Calculated properties

RPBE run on Cu monomer at an A step (square microfacet) on Ni(111) finished: E_step − E_terrace (adatom at the lower step edge) = -0.617 eV
r2SCAN+rVV10//rev-vdW-DF2 run on SiH₄ adsorbed on the Si-terminated (111) face of CoSi₂ after preadsorption of 6.3 CH₂CHCH₂ species per nm², periodic surface cell of 1.12 square nanometres (remark: the same calculation in rev-vdW-DF2 missed its lab check on clean surfaces; the surface itself rearranges; the search may have missed a lower arrangement of the layer) finished: adsorption energy ΔE_ads (exothermic negative) = -0.26 eV, coverage-induced change in adsorption energy from the clean surface (positive if weaker) = -0.06 eV
HSE06 hybrid DFT run on diamond cubic Si [Fd-3m], N on Si's site next to a vacancy of Si, charge 0, spin 1/2, about Cs symmetry, nucleus: Si with 3 Si at 2.36 to 2.48 Å, 3.65 Å from the atom with the most spin, mean of 2 alike finished: atomic spin population (Voronoi partitioning) = 0.031 electrons, PAW-sphere s spin population of the atom = 0.004 electrons, p-orbital spin population in the atom's PAW sphere = 0.005 electrons, d contribution to the site's PAW-sphere spin magnetisation = 0.003 electrons
HSE06 hybrid DFT run on single-atom O adsorbate on free-standing puckered GeS monolayer (remark: the defect holds the carrier little better than the perfect sheet does; the same atoms are lower as another defect; an unsure charge correction; such values missed their lab check) finished: transition level ε(+2/0) measured from the VBM = -0.26 eV, transition level ε(+2/0) measured down from the CBM = 2.71 eV, absolute (+2/0) transition level (vacuum level = 0) = -5.85 eV
PBEsol + Landauer transport run on B at the Σ5 (001) twist grain boundary in bcc Mo, interstitial, 1.01 solute atoms per nm² (remark: the same calculation in r2SCAN missed its lab check on pure metals' clean boundaries; may not be converged) finished: additional specific resistance due to the solute = 0.020 fΩ m², resistance–area product (RA) = 1.09 fΩ m², mean electron reflectivity = 58.1 %, area-normalised Landauer conductance, G/A = 0.5338 ×10¹⁵ S/m²
LAK on r2SCAN geometries run on underdense amorphous InGaZnO₄ of density 5.53 g/cm³, O atom (bonded to 2 In and 1 Ga; 3.59 Å from the defect) at an O vacancy holding two H (charge 0; as two H on metals; the missing O was bonded to 1 In, 1 Ga and 1 Zn; nearest metals Zn at 2.6 Å, In at 2.6 Å, Ga at 2.7 Å, Zn at 2.9 Å and Zn at 3.2 Å) (remark: such values missed their lab check; a learned potential made the glass) finished: nuclear quadrupole coupling constant C_Q of ¹⁷O = 4.91 MHz
r2SCAN+rVV10 on rescaled PBEsol geometries run on Ru (31̄2̄0) surface [P6₃/mmc, No. 194], non-reconstructed, misoriented from (101̄0), terraces capped by a narrowly spaced plane pair, energetically preferred edge termination at the PBEsol level, its lowest-coordination site being Ru with 7 nearest neighbors (remark: not checked against measurements; run without spin, though a magnetic state lies lower) finished: vacuum work function = 4.56 eV [experiment: Ru (hcp, P63/mmc): work function 4.71 eV (298 K)]
DFT (PBEsol) run on the (211) twin boundary in MnP-type NiSi (remark: not checked against measurements) finished: EGB = 0.672 J/m^2
optB88-vdW//rev-vdW-DF2 run on MoH₂* + H* → MoH* + H₂* on the Mo/N-terminated β-Mo₂N(001) surface (remark: the same calculation in rev-vdW-DF2 missed its lab check) finished: activation energy relative to the separately adsorbed reactants = 1.00 eV
rev-vdW-DF2 run on bare monoclinic HfO2(001), ordered monolayer of the carboxylic acid C3H6O2 (R-COOH → RCOO* + H*, R = ethyl, H* on a surface anion), 3.79 molecules per nm², 1 per cell (remark: this kind of calculation missed its lab check; such changes were mostly too negative; includes a rearrangement of the surface) finished: Φ_coated − Φ_uncoated (step in E_vac at zero band bending) = -1.95 eV
ωB97M-V//r2SCAN+rVV10 run on H-terminated 4H-SiC(0001), reaction NH3(g) + H* → NH2* + H2(g) (exchange with a surface group; the two bonds swap partners) at a surface Si atom, 0.98 nm² simulation cell (remark: not checked against measurements) finished: adsorption energy before reaction, E(adsorbed) − E(separated) = -0.11 eV, energy of reaction between isolated reactants and isolated products = -0.52 eV, E(adsorbed products) − E(separated reactants), before desorption = -0.58 eV, energy required to desorb the gaseous product = 0.05 eV
LAK run on Sr-Au-Ga compound Sr₂Au₆Ga₃ [R3̄c, No. 167], structure optimized with r2SCAN finished: specific Sharvin conductance, (0001) plane = 0.236 ×10¹⁵ S/m², specific Sharvin conductance, (101̄0) plane = 0.273 ×10¹⁵ S/m², specific Sharvin conductance, (112̄0) plane = 0.275 ×10¹⁵ S/m², specific Sharvin conductance, (101̄1) plane = 0.274 ×10¹⁵ S/m²